First-principles data

La₃GaHf₅Se₃S₁₀ (C2/m) by r²SCAN -> density 6.17 g/cm³, energy above competing phases 37 meV/atom, cohesive energy 5.69 eV/atom, states at Fermi level 0.28 per eV per atom